First-principles data

crystal & symmetry & case & method & result \\
\hline
AgAuSe & C2/m & - & DFT (r2SCAN) & net magnetic moment μ 0.00 μ_B/atom \\
CuSc2O4 & P-1 & - & DFT (r2SCAN) & E_f -2.86 eV per atom \\
AgInZrTe4 & Pm, monoclinic & - & r2SCAN+rVV10 & crystal density 6.08 g/cm3; decomposition energy (negative if stable) 52 meV/atom; cohesive energy 3.70 eV per atom; density of states at the Fermi level 0.03 per eV per atom \\
Bi2Ru2O7 & Fd-3m, cubic & - & DFT (r2SCAN) & max. atomic moment 0.97 Bohr magnetons; saturation magnetisation μ_0M_s 0.00 T; magnitude of the spin polarization at the Fermi level 0.00 %; magnetic energy difference ΔE = E_other − EFM (lowest-energy other order) -78 meV per magnetic atom \\
Ni3Pd6Sb & P4/nmm, tetragonal & - & DFT (r2SCAN) & mean atomic volume 14.3 Å³/atom \\
NaAlV3O8 & R-3m & - & r2SCAN+U & crystal density 3.88 g/cm3; decomposition energy (negative if stable) 199 meV/atom \\
Pd8Pb & I4/mmm & (301) surface & DFT (r2SCAN) & surface energy γ 1.32 J m⁻² \\
RaAg2Au3 & Cmmm & no spin & DFT (r2SCAN) & crystal density 12.41 g/cm3; cohesive energy 3.28 eV per atom; density of states at the Fermi level 0.379 per eV per atom \\